Simulation summary

formula  case  method  remark  ΔEb for e⁻ capture (Marcus), initial charge state -1 [eV]
monoclinic HfO2  H-F pair (H_i–F_O), on the O site with 3 Hf neighbours at a mean 2.08 Å, net spin 1 μB at charge -1 and 0 μB at charge -2, in a metastable form at charge -2  HSE06 hybrid DFT  one charge is never the lowest (negative U); one charge would lose its carrier to a band; from an extrapolated curve; such barriers missed their lab check, and real ones can be far lower  0.20